OH/NH-terminated β-Si<sub>3</sub>N<sub>4</sub>(0001) (6.0 and 6.0 nm⁻², respectively), recoil ejection of Si(OH) from the surface, outward momentum normal to the surface imparted to the entire Si(OH) moiety, attached via 3 Si–N bonds with its Si lying 1.31 Å beneath the topmost atom, 1.50 nm² simulation cell, 0 K / DFT-r2SCAN / mean length of its Si-N bonds to the surface (before the kick): 1.73 Å / Si-O bond length within the group (before the kick): 1.63 Å / O-H bond length within the group (before the kick): 0.97 Å / net charge of the group from Bader analysis before the impulse: 2.29 e / pre-kick Bader charge of the kicked Si: 3.11 e / mean Bader charge on the bonded N neighbors before the kick: -2.20 e